Calculated properties

* α-cristobalite SiO2(101) surface with 4.9 single silanol groups per nm², band of the twist of CH2 bonded to C and O (mixed with the rock of CH3 bonded to C; one mode per cell) at the reacting site after the step O-H* + SiMe3(OEt) → O-SiMe2(OEt)* + CH4, 1.6 nm² surface cell: DFT (PBEsol) (remark: not checked against measurements; the product may have lower forms; rough, from few k-points) IIR per cell (in-plane, x + y) 0.9 km/mol
* otherwise clean Si(001)-2×1, band of the bend of SnH bonded to three Si (2 modes per cell) at the reacting site before the step H* + H* → H2(g) (at the two atoms of one dimer (Si-H and Sn-H)), 2.4 nm² cell: DFT (PBEsol) (remark: not checked against measurements) IR intensity per cell from the dynamic dipole normal to the surface 0.4 km/mol